ωB97X-D3(BJ) run on gaseous ZrCl2(OMe)⁺, singlet, cation of: dichloro(methoxo)zirconium finished: zirconium–chlorine distance (centre to ligand) = 2.276 Å, Zr–O separation = 1.825 Å, Cl-Zr-Cl bond angle = 112 deg, Cl-Zr-O bond angle (min.) = 109 deg, maximum Cl-Zr-O angle = 110 deg
r2SCAN on r2SCAN+rVV10 geometries run on α-cristobalite SiO2(101) with 4.9 single silanols per nm², C atom (bonded to 3 H and O; one of 4 alike) of intact adsorbed Sn(OMe)4, coverage 0.61 per nm² finished: ground-state q_Bader(C) = 0.52 e, Bader charge of C with the core hole (hole charge included) = -0.56 e, Bader electrons gained by the adsorbate upon core-hole creation (overestimates the charge transfer) = 0.09, range (max − min) of C 1s shifts over like atoms in the initial-state approximation = 0.05 eV
ωB97M-V/SMD//B3LYP-D4 run on first transition state (TS1) of Si–O bond cleavage by H2O, assisted by NH3, in the Si(OH)F2-OSiH3 cluster model of SiO2 in water, 3 further explicit waters, etchant at 1 mol/L, associative path; at this point: Si-O forms and H transfer finished: Si–O(leaving group) Wiberg bond index = 0.72, net atomic charge of the silicon centre from intrinsic atomic orbitals = 2.00 e, q_IAO(leaving O) = -1.02 e, Wiberg bond order of the Si–O bond being formed = 0.22
B2GP-PLYP-D3(BJ)//ωB97X-D3(BJ) run on gas-phase dissociative ionization e⁻ + GeMe(OH)3 → Ge(OH)3 + CH3⁺ + 2 e⁻ (remark: not checked against measurements) finished: thermochemical threshold at 0 K = 13.23 eV
rev-vdW-DF2 run on N2 on the Si/Ti-terminated C54 TiSi2(131) surface (a < b < c setting) (remark: this method missed its lab check on binding energies) finished: harmonic Gibbs free energy of adsorption at 10 Pa and 200 °C = 0.35 eV, harmonic Gibbs free energy of adsorption at 10 Pa and 300 °C = 0.60 eV, harmonic Gibbs free energy of adsorption at 10 Pa and 400 °C = 0.83 eV
harmonic transition-state theory on RPBE//rev-vdW-DF2 run on the reaction Ru(EtCp)(dmpd)* → Ru(CH3C(CH)CHC(CH2)CH3)(EtCp)* + H* on Ru(0001), dmpd: 2,4-dimethylpentadienyl (remark: an adsorbed state has a lower form, perhaps behind a barrier; the reactant is unbound in this method, so this means little) finished: log10(k1/s⁻¹), forward step, T = 200 °C = 3.4, log10(k1/s⁻¹), forward step, T = 300 °C = 5.1, log10(k1/s⁻¹), forward step, T = 400 °C = 6.3
ωB97M-V//ωB97X-D3(BJ) run on the gas-phase dissociative ionization e⁻ + YCl3(NH3) → YCl2(NH3)⁺ + Cl + 2 e⁻ (remark: not checked against measurements) finished: thermochemical threshold at 0 K = 11.28 eV
r2SCAN run on a-InGaZnO4 at a low density of 5.53 g/cm³, Zn atom (bonded to 5 O; 3.77 Å from the defect) at an O vacancy (charge 0; the missing O was bonded to 1 Ga and 3 Zn; nearest metals Zn at 1.7 Å, Ga at 1.8 Å, Zn at 2.2 Å, Zn at 3.3 Å and Zn at 3.5 Å) (remark: such values missed their lab check; a learned potential made the glass) finished: ⁶⁷Zn quadrupole coupling C_Q (eQV_zz/h) = -26.9 MHz, asymmetry parameter η of the electric field gradient tensor = 0.30
PBEsol on HSE06 geometries run on zircon-type HfSiO4, phosphorus substituting for silicon, charge -2, spin 1/2, about C1 symmetry, nucleus: O with 1 P at 1.80 Å and 2 Hf at 2.03 to 2.08 Å, 1.8 Å from the atom with the most spin (remark: this charge is never the stable one; the sign means little, as η is near 1) finished: ¹⁷O quadrupole coupling constant = -2.78 MHz
r2SCAN+rVV10 run on m-HfO2 (011) slab in vacuum (P21/c, 8 cation layers), lattice relaxed parallel to the surface, original as-cut areas, both faces bare (remark: not checked against measurements) finished: lower principal in-plane strain from the bulk's lattice (positive if tensile) = -1.29 %, higher principal in-plane strain from the bulk's lattice (positive if tensile) = 1.26 %, energy gained by relaxing the in-plane lattice = 6.9 meV per cation
r2SCAN run on C-type Y2O3, sodium interstitial defect, minimum-energy geometry along the jump path (remark: a rival form or path lies close; not checked against measurements) finished: lowest principal value of the force dipole tensor at defect charge q = +1, Fermi level at the top of the valence band (positive when it dilates the crystal) = 6.1 eV, elastic dipole tensor, middle principal component, q = +1, EF at VBM, positive if the defect expands the lattice = 6.1 eV, elastic dipole tensor, max. principal value (q = +1, EF at VBM, > 0 for expansion) = 6.4 eV
r2SCAN-D4//PBE0-D3(BJ) run on the gas-phase reaction Ni(EtCp)2 + H2 → Ni(EtCp)H + EtCpH (remark: not checked against measurements) finished: reaction enthalpy at 298 K = 163.4 kJ mol⁻¹